Calculated properties

formula & symmetry & method & remark & result \\
\hline
ZrAgIn & Cmcm & HISS & - & cell volume per atom 20 Å3/atom \\
TiMo$_{2}$SiC$_{4}$ & P3m1 & vdW-DF-C09 & - & density of states N(E) averaged over approximately E$_{F}$ ± 0.2 eV 0.255 states/eV per atom \\
Sr3CaO4 & Pm-3m & r2SCAN & - & theoretical density 4.643 g/cm3; ⟨d$_{NN}$⟩ 2.541 Å; lattice parameter a 5.082 Å; mean bond length at the Sr site for 6-fold coordination 2.541 Å; mean bond length at the Ca site for 6-fold coordination 2.541 Å \\
BaAu$_{2}$Sn$_{2}$ & P2$_{1}$/m & PBEsol & doubtful & density of states N(E) averaged over approximately E$_{F}$ ± 0.2 eV 0.487 states/eV per atom \\
CsSrInCl$_{6}$ & P312 & PBEsol & - & frequency of the lowest Γ-point optical mode (negative values denote imaginary frequencies) 17.04 1/cm; relative permittivity ε$_{r}$ (electronic contribution, averaged over directions) 2.553; direction-averaged n(0) 1.598; optical anisotropy Δn (n$_{e}$ − n$_{o}$) -0.065 \\
BaBe$_{2}$Sb$_{2}$ & I4/mmm & LDA & - & density of states N(E) averaged over approximately E$_{F}$ ± 0.2 eV 0.102 states/eV per atom \\
BeNaAgSiSe$_{4}$ & I$\bar{4}$ & r2SCAN & - & lattice parameter a 6.150 Å; lattice parameter c 9.705 Å; theoretical density 4.377 g/cm3; ⟨d$_{NN}$⟩ 2.371 Å; d$_{min}$(Ag–first shell) 2.741 Å; longest Ag–X distance (X = first-shell neighbor) 2.741 Å \\
ordered BaRu$_{2}$GeAs$_{0.5}$P$_{0.5}$ & Amm2 & HSE06 & - & cell volume per atom 21 Å3/atom \\